When Ni2TiZrGe2 (space group P-4m2) is calculated with r2SCAN+rVV10, the mixing energy relative to TiNiGe and ZrNiGe in the F-43m structure is 21.24 meV atom⁻¹.